First-principles data

rVV10 gives I₂Br (C2, no. 5) a lowest zone-centre optic mode frequency (negative when imaginary) of 25.75 cm^-1.
HSE06 hybrid DFT predicts that SrLaPd₆Au₄ (Immm, no. 71) has a theoretical band gap E_g of 0.0 eV.